DFT results

PBEsol run on CaZn₂Al₂ (110) (space group P4/nmm, no. 129), 6.2 Å thick (remark: doubtful) finished: electronic DOS in a window of about ±0.2 eV centered on the Fermi energy = 0.536 states/eV per atom
HSE06 run on Sr₂Pd₂Ag (100) (space group P4/mbm, no. 127), 14.8 Å thick finished: calculated bandgap = 0.00 eV